| Compound | Symmetry | Theory | Result |
|---|---|---|---|
| Au$_2$AgTi | P4/mmm | r²SCAN | net magnetization 0.17 T; spin polarization at E$_F$ 34 % |
| MnV$_2$Si$_6$ | C222 | r²SCAN | net magnetization 0.10 T; spin polarization at E$_F$ -83 % |
| Sc2TiZn6 | P6/mmm | r²SCAN | net magnetization 0.095 T; spin polarization at E$_F$ 7 % |
| ZnMgScLa | P4mm | r²SCAN | net magnetization 0.033 T; spin polarization at E$_F$ -31 % |
| ZnCoMn | P3m1 | r²SCAN | net magnetization 1.57 T; spin polarization at E$_F$ -56 % |
| PdFe$_4$W | F$\bar{4}$3m | r²SCAN | net magnetization 1.29 T; spin polarization at E$_F$ -33 % |
| Ni$_5$Lu | P6/mmm | r²SCAN | net magnetization 0.29 T; spin polarization at E$_F$ -52 % |
| Fe$_3$Mo | P4/mmm | r²SCAN | net magnetization 1.60 T; spin polarization at E$_F$ 8 % |
| RuNi$_4$Zr | F$\bar{4}$3m | r²SCAN | net magnetization 0.41 T; spin polarization at E$_F$ -64 % |
| Ti2IrAl | F-43m | r²SCAN | net magnetization 0.39 T; spin polarization at E$_F$ 96 % |
| HfPu$_3$K$_4$S$_8$ | R$\bar{3}$m | r2SCAN+rVV10 | net magnetization 0.45 T; spin polarization at E$_F$ 100 % |
| PtPd$_6$Fe | P4/mmm | r²SCAN | net magnetization 0.57 T; spin polarization at E$_F$ -66 % |
| PaCe$_6$S$_{12}$ | R$\bar{3}$ | r2SCAN+rVV10 | net magnetization 0.12 T; spin polarization at E$_F$ 100 % |
| Cr$_{14}$MoV | Cmmm | r²SCAN | net magnetization 0.010 T; spin polarization at E$_F$ -20 % |
| NiGdBr | P$\bar{3}$m1 | r2SCAN+rVV10 | net magnetization 1.13 T; spin polarization at E$_F$ 46 % |
| Mn2Co2IrPtGa2 | P-4m2 | r²SCAN | net magnetization 1.06 T; spin polarization at E$_F$ 29 % |
| CrAg$_2$SrF$_8$ | P2/m | r2SCAN+U | net magnetization 0.14 T; spin polarization at E$_F$ 100 % |
| Pu$_2$NiCaN$_4$ | Cmcm | r²SCAN | net magnetization 0.62 T; spin polarization at E$_F$ 100 % |
| Mg30CoCrO32 | P4/mmm | r2SCAN+U | net magnetization 0.098 T |
| NpSrNa$_2$Cl$_8$ | P2/m | r2SCAN+rVV10 | net magnetization 0.10 T |
| Cu(C$_3$H$_4$O$_3$N)$_2$·2H$_2$O | P$\bar{1}$ | r2SCAN+rVV10 | net magnetization 0.047 T |
| Rh$_2$FeNp | P4/mmm | r²SCAN | net magnetization 0.072 T; spin polarization at E$_F$ -85 % |
| OsV | Pm$\bar{3}$m | r²SCAN | net magnetization 0.31 T; spin polarization at E$_F$ 65 % |
| Rh$_2$Ni$_5$Cr$_2$ | P$\bar{1}$ | r²SCAN | net magnetization 0.33 T; spin polarization at E$_F$ -16 % |